| Compound | Functional | Remark | Ru–P distance in the transition state, breaking bond [Å] | Imaginary frequency of the transition state (magnitude, rigid slab) [cm⁻¹] | net charge on the adsorbate at the saddle point (Bader partitioning) [e] | Zero-point energy contribution to the forward activation barrier [eV] |
|---|---|---|---|---|---|---|
| Ru(PF3)3* → Ru(PF3)2* + PF3* on Ru(0001) | rev-vdW-DF2 | an earlier saddle may be higher | 3.30 | 40 | -0.26 | -0.03 |